First-principles data

* K2Pt3US6 (Fmmm, orthorhombic): DFT-r2SCAN calculated smallest direct gap 0.50 eV, calculated band-gap energy (incl. SOC) 0.36 eV
* Ca2(O2)Cl2 (C2/m): DFT-HSE06 calculated smallest direct gap 5.26 eV, calculated band-gap energy (incl. SOC) 5.03 eV
* CaZr$_2$IrO$_8$ (Cmmm, No. 65): DFT-r2SCAN calculated smallest direct gap 0.66 eV, calculated band-gap energy (incl. SOC) 0.54 eV
* BaTi$_2$F$_{11}$ (Ima2, No. 46): DFT-HSE06 calculated smallest direct gap 3.13 eV
* Sr$_4$MnSnO$_8$ (P4/mmm, No. 123): DFT-HSE06 calculated smallest direct gap 1.91 eV, calculated band-gap energy (incl. SOC) 1.91 eV
* Ca$_2$TeI$_2$ (P-3m1, No. 164): r2SCAN+rVV10 calculated smallest direct gap 3.59 eV, calculated band-gap energy (incl. SOC) 2.57 eV
* Cs$_2$PuAs$_2$O$_6$ (C2/m, No. 12): DFT-HSE06 calculated smallest direct gap 2.63 eV
* C$_{10}$H$_{13}$CuN$_3$O$_7$ (P-1, No. 2): DFT-HSE06 calculated smallest direct gap 3.66 eV
* Pb$_3$P$_4$O$_{13}$ (P-1, No. 2): DFT-HSE06 calculated smallest direct gap 5.53 eV, calculated band-gap energy (incl. SOC) 5.04 eV, calculated smallest direct gap including spin–orbit coupling (SOC) 5.10 eV
* C$_{24}$H$_{22}$Br$_6$N$_4$O$_2$Pt (P-1, No. 2): r2SCAN+rVV10 calculated smallest direct gap 2.17 eV, calculated band-gap energy (incl. SOC) 2.05 eV
* Cs2AgScI6 (Fm-3m): DFT-HSE06 calculated smallest direct gap 3.17 eV, calculated band-gap energy (incl. SOC) 2.85 eV, calculated smallest direct gap including spin–orbit coupling (SOC) 3.10 eV
* C$_{28}$H$_{26}$Cl$_6$N$_4$Pt (P-1, No. 2): DFT-HSE06 calculated smallest direct gap 3.21 eV, calculated band-gap energy (incl. SOC) 3.23 eV, calculated smallest direct gap including spin–orbit coupling (SOC) 3.23 eV
* NiCl$_2$·4H$_2$O (P2$_1$/c, No. 14): r2SCAN+U+rVV10 calculated smallest direct gap 4.47 eV
* LaMoO$_5$ (P2$_1$/c, No. 14): DFT-HSE06 calculated smallest direct gap 3.81 eV, calculated band-gap energy (incl. SOC) 3.73 eV
* Mn$_3$SBr$_7$ (P3, No. 143): DFT-HSE06 calculated smallest direct gap 1.07 eV
* Li$_5$CoF$_8$ (Cmmm, No. 65): DFT-HSE06 calculated smallest direct gap 5.51 eV, calculated band-gap energy (incl. SOC) 5.44 eV